| Formula | Case | Theory | Remark | Result |
|---|---|---|---|---|
| underdense amorphous InGaZnO4 of density 5.24 g/cm³ | O atom (of those within 4 Å) whose 1s level changes most at an O vacancy (charge +2) | LAK on r2SCAN geometries | such values missed their lab check; a learned potential made the glass; some sites aren't minima in HSE06; most sites include a lasting rearrangement of the glass | mean absolute nuclear quadrupole coupling constant C_Q of oxygen-17 across 32 sites 4.16 MHz; ¹⁷O NMR quadrupolar coupling magnitude abs(C_Q), lowest of 32 sites 1.81 MHz; maximum magnitude of the ¹⁷O quadrupolar coupling constant C_Q over 32 sites 6.61 MHz; spread (1 s.d.) in the absolute value of the nuclear quadrupole coupling constant C_Q of ¹⁷O among 32 sites 1.38 MHz; site-averaged magnitude of C_Q for ¹⁷O coordinated to 1 Ga and 2 Zn (3 sites) 5.24 MHz; size of the quadrupole coupling C_Q of ¹⁷O (mean over the 3 sites where it's bonded to 2 In, 1 Ga and 1 Zn) 2.73 MHz |
| clean Ru(0001) | HfCl4 adsorbed, 1.01 nm² slab cell, gas phase at 10 Pa | transition-state theory on rev-vdW-DF2//r2SCAN+rVV10 | this method missed its lab check on desorption | log10 of the equilibrium fractional coverage by the intact molecule at 250 °C, ignoring reactions 0.0 |
| XeF2 adsorbed on α-cristobalite SiO2(101) with 2.4 OSiMe3 and 2.4 OH per nm² | coverage 0.61 per nm², intact | RPBE-D3//r2SCAN+rVV10 | not checked against measurements; distant slab atoms move, so it may depend on the cell's size; one of several forms of this termination; at best metastable, as a reacted form is lower in r2SCAN+rVV10 | adsorption energy E_ads (negative = exothermic) -0.37 eV |
| HF-dosed m-HfO2(-111), initially clean, at an uptake of 6.9 HF nm⁻² | reaction HF(g) → HF(surface, split or whole), surface unit cell of 1.31 nm² | HSE06//r2SCAN+rVV10 | not checked against measurements; a rebuilt layer, which a real surface needn't reach | mean reaction energy between zero coverage and this coverage -1.62 eV; ΔE_r averaged over the coverage interval starting at 5.3 nm⁻² and ending at this coverage -1.42 eV |
| elementary step *Mo(CH3C(O)CHC(CH2)O)(acac) → *Mo(acac) + *CH3C(O)CHC(CH2)O over Mo(321) | acac: acetylacetonate | RPBE//rev-vdW-DF2 | the barrier may be too low, as DFT didn't follow the whole path | transition-state energy relative to the adsorbed reactant 1.47 eV |
| a-Si3N4 surface bearing 4.3 NH2 groups and 4.3 NH groups per nm² | bis(acetylacetonato)dioxomolybdenum adsorbed on a full inhibitor layer of acetic acid (bound by AcOH + NH2* → C2H3O2* + NH3; 4.3 per nm²), 1.16 nm² surface unit cell | transition-state theory on r2SCAN+rVV10 | not checked against measurements; one patch of a glass that a learned potential made; the slab has a lower form; with estimated vibrations | Arrhenius activation energy of molecular desorption at 250 °C 0.92 eV; base-10 logarithm of the Arrhenius A factor for non-dissociative desorption in s⁻¹ at 250 °C 18.6; log10 of the first-order rate constant for molecular desorption in s⁻¹ at 150 °C 7.5; log10 of the first-order rate constant for molecular desorption in s⁻¹ at 250 °C 9.7; log10 of the first-order rate constant for molecular desorption in s⁻¹ at 350 °C 11.1 |